{"formula": "orthorhombic IrCoY2Si4", "sg": "Amm2", "xc": "DFT-r2SCAN", "G-modulus [GPa]": 56.4, "Young modulus [GPa]": 149, "negative ratio of transverse to axial strain": 0.32, "volumetric mass density [g/cm3]": 6.62, "K [GPa]": 134, "universal elastic anisotropy index": 0.17}
{"formula": "tetragonal Au2SrS4", "sg": "I4_1/a", "xc": "DFT-r2SCAN", "Au–S nearest-neighbor distance [angstrom]": 2.36, "Sr–S nearest-neighbor distance [angstrom]": 3.08}